DFT results

compound; space group; theory; result
Mo3Ni2N; P4132; DFT-r2SCAN; "nearest neighbours (Mo–N) 2.08 Å; nearest neighbours (Ni–Ni) 2.46 Å"
Sc2MnSi; Amm2; DFT-r2SCAN; "nearest neighbours (Mn–Si) 2.51 Å; nearest neighbours (Sc–Si) 2.82 Å; nearest neighbours (Sc–Mn) 2.83 Å"
K2MnAuS4; Fddd; r2SCAN+rVV10; "nearest neighbours (Mn–S) 2.16 Å; nearest neighbours (Au–S) 2.45 Å; nearest neighbours (K–S) 3.24 Å"
Fr2Fe2Cl7; Cm; r2SCAN+U+rVV10; "nearest neighbours (Fe–Cl) 2.20 Å; nearest neighbours (Fr–Cl) 3.55 Å"